Simulation summary

r2SCAN predicts that Ag2ZnSnS4 (space group I-42m, No. 121) has a hole polaron coupling constant α of 0.75 and an electron polaron coupling constant α of 0.34.
r2SCAN gives ZrTiO4 (space group P2/c, No. 13) a hole polaron coupling constant α of 2.8 and an electron polaron coupling constant α of 3.2.
r2SCAN gives AgAuP3 (space group C2/m, No. 12) (remark: By 300 K the gap moves by over half of itself, which is too much for a theory of second order) a hole polaron coupling constant α of 0.29 and an electron polaron coupling constant α of 0.27.
r2SCAN gives zinc-blende CdS (space group F-43m) a hole polaron coupling constant α of 1.2 and an electron polaron coupling constant α of 0.55.
r2SCAN predicts that AgIn3P2Se2 (space group P-4m2, No. 115) has a hole polaron coupling constant α of 0.41 and an electron polaron coupling constant α of 0.15.
r2SCAN gives chalcopyrite MgSiP2 (space group I-42d, No. 122) a hole polaron coupling constant α of 0.33 and an electron polaron coupling constant α of 0.29.
r2SCAN predicts that monoclinic CoAs2 (remark: By 300 K the gap moves by over half of itself, which is too much for a theory of second order) has a hole polaron coupling constant α of 0.13 and an electron polaron coupling constant α of 0.19.
r2SCAN gives Lu6WO12 (space group R-3, No. 148) a hole polaron coupling constant α of 5.7 and an electron polaron coupling constant α of 7.2.